Calculated properties

| compound | case | functional | remark | result |
|---|---|---|---|---|
| gas-phase protolysis Rh(cod)Cp + HCl → Rh(cod)Cl + CpH | cod: 1,5-cyclooctadiene | ωB97M-V//ωB97X-D3(BJ) | this method missed its lab check on activation energies | H(TS) − H(separated reactants) at 298 K on the singlet (S = 0) surface 83.2 kJ mol⁻¹ |
| gas-phase ligand metathesis Ir(acac)(CO)2 + SiH2Cl2 → IrH(CO)2 + SiHCl2OC(CH3)(CHC(CH3)(O)) | acac: acetylacetonate | ωB97M-V//ωB97X-D3(BJ) | not checked against measurements; the saddle lies below the separated products | H(TS) − H(separated reactants) at 298 K on the singlet (S = 0) surface 85.8 kJ mol⁻¹ |
| the gas-phase reaction Cu(acac)2 → Cu(acac)(CH3) + CH3C(O)CHCO | acac: acetylacetonate | r2SCAN+rVV10//PBE0-D3(BJ) | the same calculation in ωB97M-V missed its lab check on main-group barriers; the saddle lies below the separated products; a bond opens before this saddle, over an unknown barrier | ΔH‡_298 (single step) 204.1 kJ mol⁻¹ |
| the gas-phase reaction AlMe2(NEt2) → AlHMe2 + EtN=CHMe | - | CCSD(T)//PBE0-D3(BJ) | not checked against measurements; the saddle lies below the separated products | ΔH^‡(298 K), single step 144.8 kJ mol⁻¹ |
| gas-phase reaction CH3C(NH)NH2 → CH3CN + NH3 | - | r2SCAN+rVV10//PBE0-D3(BJ) | the same calculation in ωB97M-V missed its lab check on main-group barriers | ΔH‡_298 (single step) 258.2 kJ mol⁻¹ |
| gas-phase oxidative addition of HCl to Pt(CH3)2(CO)2 to form PtH(CH3)2Cl(CO)2 | - | CCSD(T)//ωB97X-D3(BJ) | the same calculation in ωB97M-V missed its lab check on activation energies; its basis overbinds saddles with such heavy atoms, so the barrier is probably too low | H(TS) − H(separated reactants) at 298 K on the singlet (S = 0) surface 159.6 kJ mol⁻¹ |
| the gas-phase reaction Si(NMe2)3(NEtMe) → SiH(NMe2)3 + MeN=CHMe | - | ωB97M(2)//PBE0-D3(BJ) | not checked against measurements | ΔH^‡(298 K), single step 311.5 kJ mol⁻¹ |
| gas-phase reaction MoCl5 + SiH3NHSiH3 → Mo(N(SiH3)2)Cl4 + HCl | second reactant: a molecular model of an imide bridge; surface modeled: silicon nitride | PW6B95-D3(BJ)//ωB97X-D3(BJ) (ωB97X-V for some structures) | not checked against measurements | enthalpy of activation at 298 K (doublet pathway, from separated reactants) 25.0 kJ mol⁻¹ |
| gas-phase reaction SiH3(OEt) → SiH3(OH) + C2H4 | - | ωB97M-V//PBE0-D3(BJ) | not checked against measurements | ΔH^‡(298 K), single step 262.0 kJ mol⁻¹; GTS − G_reactants at 298 K and 1 bar, single step 260 kJ mol⁻¹; GTS − G_reactants at 500 K and 1 bar, single step 258 kJ mol⁻¹; GTS − G_reactants at 700 K and 1 bar, single step 256 kJ mol⁻¹ |
| the gas-phase ligand exchange SiH2I2 + SiH2Cl2 → SiH2ClI + SiH2ClI | - | ωB97M-V//ωB97X-D3(BJ) | not checked against measurements | H(TS) − H(separated reactants) at 298 K on the singlet (S = 0) surface 145.6 kJ mol⁻¹ |
| gas-phase reaction Zr(OMe)3(OiPr) → ZrH(OMe)3 + Me2CO | - | CCSD(T)//ωB97M-V | not checked against measurements; the saddle lies below the separated products | ΔH^‡(298 K), single step 187.7 kJ mol⁻¹ |
| gas-phase oxidative addition of Si2H6 to Ir(CH2CHCH2)(CO)3 to form Ir(CH2CHCH2)(SiH3)2(CO)3 | - | r2SCAN-D4//ωB97X-D3(BJ) | the same calculation in ωB97M-V missed its lab check on activation energies; part of the path wasn't followed, so the barrier may be higher | H(TS) − H(separated reactants) at 298 K on the singlet (S = 0) surface 60.8 kJ mol⁻¹ |
| the gas-phase reaction Ru(EtCp)(dmpd) + Si(OH)(NH2)3 → Ru(OSi(NH2)3)(dmpd) + EtCpH | second reactant: a molecular model of a silanol on nitride; surface modeled: silicon nitride; EtCpH: 1-ethylcyclopentadiene, dmpd: 2,4-dimethylpentadienyl | PBE0-D3(BJ)//ωB97X-D3(BJ) | not checked against measurements; the saddle lies below the separated products; another of the model's groups binds in the highest saddle, which may lie too low; part of the path wasn't followed, so the barrier may be higher | H(TS) − H(separated reactants) at 298 K on the singlet (S = 0) surface 116.5 kJ mol⁻¹ |
| gas-phase reaction Ru(tmm)(CO)2 + HOSiH2OSiH2OH → RuH(OSiH2OSiH2OH)(tmm)(CO)2 | second reactant: a molecular model of a pair of neighbouring silanols; surface modeled: silica; tmm: trimethylenemethane | PW6B95-D3(BJ)//ωB97X-D3(BJ) | not checked against measurements; a proton relay through the neighboring OH wasn't searched, and can be far lower | enthalpy of activation at 298 K (triplet pathway, from separated reactants) 231.6 kJ mol⁻¹ |
| the gas-phase reaction SiCl(CH3)3 + SiH(OSiH3)3 → Si(CH3)3(Si(OSiH3)3) + HCl | second reactant: a molecular model of a hydride; surface modeled: silica | PW6B95-D3(BJ)//ωB97X-D3(BJ) | not checked against measurements | H(TS) − H(separated reactants) at 298 K on the singlet (S = 0) surface 220.8 kJ mol⁻¹ |
| formation of NbI4 and CH3I from NbI5 and CH3 via gas-phase abstraction | - | ωB97M-V//ωB97X-D3(BJ) | this method missed its lab check on activation energies | enthalpy of activation at 298 K (doublet pathway, from separated reactants) -1.0 kJ mol⁻¹ |
| gas-phase oxidative addition of Si2H6 to Pt(PF3)3 to form Pt(SiH3)2(PF3)3 | - | PW6B95-D3(BJ)//ωB97X-D3(BJ) | the same calculation in ωB97M-V missed its lab check on activation energies | H(TS) − H(separated reactants) at 298 K on the singlet (S = 0) surface 9.6 kJ mol⁻¹ |
| the gas-phase reaction BMe2(NiPr2) → BHMe2 + iPrN=CMe2 | - | r2SCAN-D4//PBE0-D3(BJ) | not checked against measurements | ΔH^‡(298 K), single step 191.7 kJ mol⁻¹ |
| the gas-phase reaction AsH2(OtBu) → AsH2(OH) + Me2C=CH2 | - | ωB97M-V//PBE0-D3(BJ) | not checked against measurements | ΔH^‡(298 K), single step 233.3 kJ mol⁻¹; GTS − G_reactants at 298 K and 1 bar, single step 228 kJ mol⁻¹; GTS − G_reactants at 500 K and 1 bar, single step 225 kJ mol⁻¹; GTS − G_reactants at 700 K and 1 bar, single step 222 kJ mol⁻¹ |
| the gas-phase reaction V(NMe2)4 → VH(NMe2)3 + MeN=CH2 | - | PBE0-D3(BJ) | not checked against measurements | ΔH^‡(298 K), single step 211.6 kJ mol⁻¹; entropy of activation at 298 K and 1 bar (one step) -1 J/(mol K) |
| gas-phase reaction MoOCl4 + Si(OCH3)(OSiH3)3 → MoO(CH3O)Cl3 + SiCl(OSiH3)3 | second reactant: a molecular model of a methoxy group; surface modeled: silica | r2SCAN-D4//ωB97X-D3(BJ) | not checked against measurements | H(TS) − H(separated reactants) at 298 K on the singlet (S = 0) surface 44.1 kJ mol⁻¹ |
| the gas-phase reaction BHF2 → BF + HF | - | r2SCAN+rVV10//PBE0-D3(BJ) | the same calculation in ωB97M-V missed its lab check on main-group barriers | ΔH‡_298 (single step) 412.2 kJ mol⁻¹ |
| gas-phase reaction Si(NMe2)(OMe)3 → SiH(OMe)3 + MeN=CH2 | - | CCSD(T)//PBE0-D3(BJ) | not checked against measurements; a structure keeps a stray imaginary mode | ΔH^‡(298 K), single step 332.8 kJ mol⁻¹ |
| the gas-phase reaction Pd(hfac)2 + HF → PdF(hfac) + Hhfac | hfac: hexafluoroacetylacetonato | ωB97M-V//PBE0-D3(BJ) | not checked against measurements; the saddle lies below the separated products; the barrier from the reactants' complex may be much higher | one-step enthalpic barrier at 298 K, measured from the isolated reactants 63.9 kJ mol⁻¹; Gibbs free energy of activation at 298 K and 1 bar (one step, relative to separated reactants) 101 kJ mol⁻¹; Gibbs free energy of activation at 500 K and 1 bar (one step, relative to separated reactants) 127 kJ mol⁻¹; Gibbs free energy of activation at 700 K and 1 bar (one step, relative to separated reactants) 154 kJ mol⁻¹ |
| the gas-phase reaction SiH3(NMe2) + H2O → SiH2(NMe2)(OH) + H2 | - | r2SCAN-D4//PBE0-D3(BJ) | not checked against measurements; the barrier from the reactants' complex may be much higher | one-step enthalpic barrier at 298 K, measured from the isolated reactants 110.1 kJ mol⁻¹ |
| reaction Ta(CH3)3Cl2(g) + Si2H6(g) → Ta(SiH3)(CH3)3Cl(g) + SiH3Cl(g) | - | PW6B95-D3(BJ)//ωB97X-D3(BJ) | not checked against measurements | H(TS) − H(separated reactants) at 298 K on the singlet (S = 0) surface 152.0 kJ mol⁻¹ |
| the gas-phase reaction Hf(nPr)4 → HfH(nPr)3 + propene | - | ωB97M(2)//PBE0-D3(BJ) | not checked against measurements; the saddle lies below the separated products | ΔH^‡(298 K), single step 107.7 kJ mol⁻¹ |
| gas-phase reaction SnMe3(OtBu) → SnMe3(OH) + Me2C=CH2 | - | ωB97M-V//PBE0-D3(BJ) | not checked against measurements | ΔH^‡(298 K), single step 250.2 kJ mol⁻¹; GTS − G_reactants at 298 K and 1 bar, single step 246 kJ mol⁻¹; GTS − G_reactants at 500 K and 1 bar, single step 245 kJ mol⁻¹; GTS − G_reactants at 700 K and 1 bar, single step 243 kJ mol⁻¹ |
| gas-phase reaction HfCpCl3 + cyclo[NHSiH2NHSiH2] → Hf(NHSiH2NHSiH2Cl)CpCl2 | second reactant: a molecular model of a silazane ring of two Si; surface modeled: silicon nitride | r2SCAN-D4//ωB97X-D3(BJ) | not checked against measurements; a structure keeps a stray imaginary mode | H(TS) − H(separated reactants) at 298 K on the singlet (S = 0) surface -9.7 kJ mol⁻¹ |
| gas-phase abstraction Si(CH3)3(N(CH3)2) + CH3 → Si(CH2)(CH3)2(N(CH3)2) + CH4 | - | ωB97M-V//ωB97X-D3(BJ) | this method missed its lab check on activation energies | enthalpy of activation at 298 K (doublet pathway, from separated reactants) 50.2 kJ mol⁻¹ |
| gas-phase reaction AlH2I → AlH + HI | - | ωB97M-V | this method missed its lab check on main-group barriers | ΔH‡_298 (single step) 259.4 kJ mol⁻¹; activation entropy at 298 K and 1 bar (one step) 12 J/(mol K) |
| gas-phase reaction CoCl2 + SiH4 → CoHCl + SiH3Cl | - | ωB97M(2)//PBE0-D3(BJ) | not checked against measurements; the saddle lies below the separated products; oxidative addition wasn't searched | one-step enthalpic barrier at 298 K, measured from the isolated reactants 77.3 kJ mol⁻¹ |